Calculated properties

Si-I, substitutional Pt atom neighboring a substitutional As atom, charge -1, spin 1, about C3v symmetry, nucleus: Pt with 3 Si at 2.31 Å and 1 As at 2.42 Å, part of the defect and with the most spin by DD-PBE0 on HSE06 geometries (remark: transition-metal guests' couplings missed their lab check; the ground state is unsure; sensitive to the k-mesh; much of the isotropic part may be the PAW potential's error; the orbital term is left out, and may be large) → isotropic hyperfine interaction a_iso with platinum-195 -227 MHz